Formula & Symmetry & Case & Theory & Remark & Result \\
\hline
Cu(111) under a methylated silica monolayer that faces it with 4 metal-bound oxygens per Si8O12 cell & - & model low-k dielectric & RPA & not checked against measurements; an idealized interface; sensitive to the k-points & energy gained as the hydroxylated monolayer bonds to the metal and releases H2 (positive if favorable) 0.184 J/m² \\
CoSi₂ (cobalt disilicide) & #225 & Co-rich by 0.2 at.% & PBEsol + transition-state theory with r2SCAN vibrations & the same calculation in r2SCAN missed its lab check on diffusion in compounds; the vibrations may not be converged with the k-points; a lower path may exist & log10 D_Co (cm²/s) at 100 °C, net transport, not tracer -38.2; log10 D_Co (cm²/s) at 300 °C, net transport, not tracer -26.2; log10 D_Co (cm²/s) at 400 °C, net transport, not tracer -22.8 \\
Ir(111), with a quarter layer of O in fcc hollows (2×2) & - & C atom (bonded to 3 H and C) of intact adsorbed Pt(MeCp)Me3, coverage 0.98 per nm² & r2SCAN+rVV10 & - & length of the shortest carbon–hydrogen bond 1.09 Å; maximum bond distance r_max(C–H) 1.10 Å; length of the C–C bond 1.48 Å; vertical distance above the highest heavy atom of the adsorbate-free surface 2.9 Å \\
Dy2O3 & Ia-3 & Ca on Dy's site, on the 8a site with 6 O neighbours at a mean 2.28 Å & DD-RSH-CAM & a lower state may be missing; a further charge may be stable; this method missed its lab check & highest thermodynamically stable charge state 2 e; lowest charge state that is stable -1 e \\
AlClF₂* → AlClF* + F* on the Al-terminated Al₃Ti(110) surface & - & - & optB88-vdW//rev-vdW-DF2 & the same calculation in rev-vdW-DF2 missed its lab check & energy barrier for the surface reaction from the adsorbed initial state 0.66 eV; Ea,app (from the gas-phase reactant) -1.54 eV \\
Co occupying Si sites at the coincidence-lattice interface of B20-structured CoSi(001) against N-terminated TiN(111) & - & 1 antisite/1.15 nm², 6:15 surface-cell match, twist angle 0°, strain in TiN of 1.5% and -2.4% & r²SCAN & not checked against measurements; an idealized interface, with no sites tried inside the TiN; the host has moments that may be an artifact; the interface was relaxed in a higher electronic state & antisite free-surface segregation energy, CoSi fracture surface vs bulk CoSi substitutional site (negative if favourable) -0.40 eV \\
amorphous In-Ga-Zn oxide (In:Ga:Zn = 1:1:2) & - & O atom (bonded to 2 In and 2 Zn; 2.62 Å from the defect) at an O vacancy holding two H (charge +2; as one H on metal and a hydroxyl; the missing O was bonded to 3 In and 1 Zn; nearest metals Zn at 1.9 Å, In at 2.0 Å, In at 2.3 Å, In at 2.9 Å and Zn at 3.7 Å) & HSE06 on r2SCAN geometries & such values missed their lab check; a learned potential made the glass & electric quadrupole coupling constant C_Q of the O-17 nucleus 2.85 MHz \\
the gas-phase dissociation TaCl4(OEt) → TaCl4 + OEt & - & - & B2GP-PLYP-D3(BJ)//ωB97X-D3(BJ) & not checked against measurements; a structure keeps a stray imaginary mode & 0 K bond dissociation energy 4.29 eV \\
Y-doped tetragonal (P42/nmc) ZrO₂ with Y on 6.25% of cation sites and compensating vacancies on 1.56% of O sites & - & epitaxially strained to the (111) plane of the polar phase at -3% biaxial strain, in its own lowest-energy orientation, single Zr₃₀Y₂O₆₃ SQS & DFT-LDA & not checked against measurements; the tetragonal cell is distorted, and is tetragonal only on average & minimum pseudocubic lattice parameter 5.022 Å; intermediate axis length of the pseudocubic unit cell 5.030 Å; pseudocubic long-axis length 5.112 Å \\
HCl/a-HfO₂ with 6.7 surface OH groups per nm² & - & associative (non-dissociative) adsorption at 0.84 nm⁻² & ωB97M-V//r2SCAN+rVV10 & not checked against measurements; one small patch, and a learned potential made the glass; at best metastable, as a reacted form is lower in r2SCAN+rVV10 & adsorption energy E_ads (negative = exothermic) -0.43 eV \\
gaseous ReO2Br⁺ & - & doublet, cation of: bromodioxorhenium & ωB97X-D3(BJ) & - & vibrational wavenumber in the harmonic approximation (mode 1 out of 6, lowest first) 140 cm⁻¹; vibrational wavenumber in the harmonic approximation (mode 2 out of 6, lowest first) 172 cm⁻¹; vibrational wavenumber in the harmonic approximation (mode 3 out of 6, lowest first) 310 cm⁻¹; vibrational wavenumber in the harmonic approximation (mode 4 out of 6, lowest first) 392 cm⁻¹; vibrational wavenumber in the harmonic approximation (mode 5 out of 6, lowest first) 1088 cm⁻¹; vibrational wavenumber in the harmonic approximation (mode 6 out of 6, lowest first) 1144 cm⁻¹ \\
adsorbate-free W (110) facet & - & N atom (in C8H22MoN4; bonded to 2 C and Mo) of reacted Mo(NMe2)4 (split into C8H22MoN4 (on W) and 2 × H (on W)), adsorption density 0.88 nm⁻² & r2SCAN on r2SCAN+rVV10 geometries & other products may be lower; a charge-transfer final state, so the main line may lie higher & Bader charge on N in the core-hole state, including the charge of the hole -1.16 e; Bader electrons gained by the adsorbate upon core-hole creation (overestimates the charge transfer) 0.94 \\
otherwise hydrogen-terminated Si(001) 2x1 surface with non-rebonded SB-type steps & - & reaction BH3(g) → BH2* + H* (dissociative adsorption) at two neighbouring atoms of a step's edge (bare Si and bare Si), 4.73 nm² simulation cell & HSE06-D3(BJ)//r2SCAN+rVV10 & r2SCAN+rVV10 missed its lab check on barriers; a barrierless path may exist; a spin crossing wasn't calculated; the saddle may be that of another motion & barrier height referenced to the adsorbed state 0.01 eV; TS energy vs. separated reactants -1.14 eV; reverse activation energy 0.97 eV \\
Al₃Zr (zirconium trialuminide) & #221 & Alᵢ center & r²SCAN & another form may be the real one & relaxation volume in a 216-site supercell 21.9 Å3; shortest defect–Al distance 2.55 Å \\
bare Ru(0001) & - & methanesulfonic acid adsorbed, 1.01 nm² cell & r2SCAN+rVV10 & a lower, reacted state exists & adsorption-induced change in cell dipole moment, positive with the positive end outward 0.89 e Å; change in work function upon adsorption -1.61 eV; zero-point energy correction to the adsorption energy -0.04 eV \\
low-density amorphous InGaZnO₄ (5.24 g/cm³) & - & In atom (with a share of the trapped electrons; neighbours O at 2.13, 2.14 and 2.15 Å; nearest metal Ga at 2.64 Å; 2.62 Å from the defect) at interstitial H (charge -1; as a hydroxyl; nearest metals Zn at 2.5 Å, Ga at 2.5 Å, In at 2.6 Å, In at 2.7 Å and Zn at 3.0 Å) & r2SCAN ΔSCF & not checked against measurements; a learned potential made the glass; metals trap two of the electrons, and in HSE06 such forms are almost never as stable as charge +1; includes a lasting rearrangement of the glass; without the cell's charged background, about 0.2 eV higher per unit of positive charge & In 3d BE shift vs. mean In BE of the defect-free film -0.03 eV \\
Cu & Fm-3m & Ru on Cu's site next to a vacancy of Cu, in the lowest form on its migration path & GGA-PBEsol & a rival form or path lies close; this method missed its lab check & lowest principal value of the force dipole tensor (positive when it dilates the crystal) -1.2 eV; middle principal value of the elastic dipole tensor Pij (positive = expands the crystal) -1.2 eV; elastic dipole tensor, max. principal value (> 0 for expansion) -1.0 eV \\
amorphous indium gallium zinc oxide with an atomic ratio of In:Ga:Zn = 1:3:2 & - & O atom (bonded to 2 Ga and 1 Zn; 3.23 Å from the defect) at interstitial H (charge -1; as a hydroxyl; nearest metals Zn at 2.4 Å, Zn at 2.5 Å, Ga at 2.5 Å, Zn at 2.8 Å and In at 3.1 Å) & r²SCAN & not checked against measurements; a learned potential made the glass; metals trap two of the electrons, and in HSE06 such forms are almost never as stable as charge +1; includes a lasting rearrangement of the glass; without the cell's charged background, about 0.2 eV higher per unit of positive charge; with the core hole its sign may differ & O 1s binding energy shift without final-state effects, relative to the O average in the defect-free film -0.34 eV; defect-induced initial-state shift in the O 1s binding energy of the same atom -0.07 eV \\
gas-phase reaction BH2(NMe2) → BH(NMe2) + H & - & - & a collision-limit estimate on r2SCAN-D4//PBE0-D3(BJ) & not checked against measurements & maximum possible log10 k∞ at 200 °C, k∞ in s⁻¹ -29.5; maximum possible log10 k∞ at 300 °C, k∞ in s⁻¹ -21.3; maximum possible log10 k∞ at 400 °C, k∞ in s⁻¹ -15.6 \\
vacancy of Se in free-standing monolayer PdSe2 (pentagonal) & - & - & r2SCAN+rVV10 with spin–orbit coupling & such values missed their lab check & charge-state transition level (-1/-2) referenced to the VBM 2.10 eV; charge-state transition level (-1/-2) under the CBM -0.49 eV; (-1/-2) transition level referenced to vacuum -3.51 eV \\
alpha-cristobalite SiO₂ (101) surface, single silanol coverage 4.9 /nm² & - & reaction Mg-O-H* + HfCl4 → Mg-O-HfCl3* + HCl (next cycle's ligand exchange; following O-H* + MgCp2 → O-Mg(C5H5)* + CpH and then O-Mg(C5H5)* + H2O → O-Mg(OH)* + CpH; the grafted Mg is bonded to two O and one OH of the surface), 1.63 nm² simulation cell & r2SCAN+rVV10 & other bonds change too; the reference surface relaxed to a lower form & formed Hf-O bond length in the final state (FS) 1.82 Å \\
Al₀.₂₅Ga₀.₇₅N(0001)–Al₂O₃ interface structure & - & Ga atom (bonded to 2 N at 2.00 to 2.01 Å and 1 Al at 2.77 Å; 2.3 Å from the defect's centre; 0.5 Å into the Al0.25Ga0.75N from the interface at the Ga face (0001) of Al0.25Ga0.75N) at an N vacancy (charge +1; 1.5 Å into the Al0.25Ga0.75N from the interface at the Ga face (0001) of Al0.25Ga0.75N) in a stack & HSE06 ΔSCF & atoms' shifts narrowly missed their lab check; one small model of the interface; the glass has partly ordered; includes a wider rearrangement of the stack; atoms move off their sites & Ga 2p XPS chemical shift relative to the average binding energy inside defect-free Al₀.₂₅Ga₀.₇₅N 0.18 eV \\
initially bare α-Al2O3(0001), after adsorbing 7.3 HCl per nm² & - & 1.37 nm² cell & r2SCAN+rVV10 & a rebuilt layer, which a real surface needn't reach; from a provisional projection & back-bond strength as mean ICOHP before modification, Al–O bonds that stay intact at surface Al bonding to 1 added Cl -6.94 eV; ⟨ICOHP⟩ of intact Al–O backbonds, after modification, surface Al with 1 added Cl -5.76 eV \\
cubic aluminum monophosphide & - & Cr(Al) center & DD-RSH-CAM & this method missed its lab check on levels & zero-phonon transition energy for electron capture by the q = 0 defect 1.25 eV; Franck-Condon shift dFC for capture of an electron by a center of charge 0 0.26 eV; avg. phonon energy (e⁻ capture at q = 0) 43 meV; lower-bound Huang-Rhys factor for capture of an electron by the defect with charge 0 5.9; classical barrier for nonradiative electron capture in the 0 charge state 0.96 eV; vertical emission energy for radiative electron capture by the 0 state 0.99 eV \\